Formula  Space group  System  Theory  Remark  Formation energy E_f [eV]
Sn2AuZr6  P31m, No. 157  neutral gold-on-tin antisite, 27-atom supercell, elemental reference states  SCAN+rVV10  doubtful: it includes the strain energy of another functional's geometry  0.74
C14 Laves phase BaNa2  -  neutral vacancy on the sodium sublattice (site 1 of 2), supercell of 36 atoms, under barium-rich conditions  HSE06  doubtful: it includes the strain energy of another functional's geometry  0.56
NiRbC2N2Br  I4/mmm, No. 139  neutral vacancy on the nickel sublattice (next to 4 N), 28-atom supercell, elemental reference states  HSE06  doubtful: it includes the strain energy of another functional's geometry  5.47
bcc sodium  -  neutral carbon interstitial, 32-atom supercell, elemental reference states  SOGGA  doubtful: it includes the strain energy of another functional's geometry  4.10
Co6FeMn5  Cmmm, No. 65  neutral vacancy on the manganese sublattice (site 1 of 3), 36-atom supercell, elemental reference states  r2SCAN+rVV10  doubtful: it includes the strain energy of another functional's geometry  3.13
IrRu7Si8  Fmmm, No. 69  neutral vacancy on the ruthenium sublattice (site 3 of 3), 32-atom supercell, elemental reference states  HSE06  doubtful: it includes the strain energy of another functional's geometry  2.27
SnAuPd2  P4/mmm, No. 123  neutral gold-on-palladium antisite, 32-atom supercell, elemental reference states  HSE06  doubtful: it includes the strain energy of another functional's geometry  1.00
Ni3Ti3Ge2Si  P-62m, No. 189  neutral vacancy on the germanium sublattice, 27-atom supercell, elemental reference states  PBEsol  -  3.53
InGa3N4  I-42m  neutral F interstitial, 32-atom cell, from the pure elements  PBEsol  -  0.91
Ga2Al2P3As  Pm  neutral Al vacancy (next to 2 As and 2 P), 32-atom cell, from the pure elements  PET-OMat-S (machine-learned potential)  -  4.15
Pt2TaS3Se3  P3m1, No. 156  neutral vacancy on the sulfur sublattice (site 2 of 3), 36-atom supercell, elemental reference states  MACE-MPA-0 (machine-learned potential)  doubtful: it includes the strain energy of another functional's geometry  1.41
Hf2ZrRh  P4/mmm  neutral Zr interstitial, 32-atom cell, from the pure elements  BEEF-vdW  doubtful: it includes the strain energy of another functional's geometry  4.35